Computed values

Within DFT-HSE06, a C vacancy near the interface of nitrided SiO$_{2}$ on the polar faces of 4H-SiC (3.8 Å into the 4H-SiC from interface 1, the Si face, (0001), of 4H-SiC against nitrided SiO2, at a site bonded to 4 Si) (remark: one site in one model) is found to have a total spin magnetization in charge state +1 of 1 μB, a d$_{min}$(Si–Si) across the vacancy, q = +1 of 3.05 Å and a Hirshfeld spin population of the most spin-polarized atom, Si, charge state +1 of 0.23 μB.